Calculated properties

Compound & Symmetry & Method & Density of states within about 0.2 eV of the Fermi energy [states/eV per atom] & Arithmetic mean of the Voigt and Reuss shear moduli [GPa] & Isotropic Young's modulus in the Voigt–Reuss–Hill (VRH) scheme [GPa] & c$_{11}$ [GPa] & c$_{12}$ [GPa] & c$_{13}$ [GPa] \\
\hline
AlTaNi2 & P4/mmm & DFT (PBEsol) & 0.683 & 83.41 & 219.7 & 262.6 & 170.7 & 163.2 \\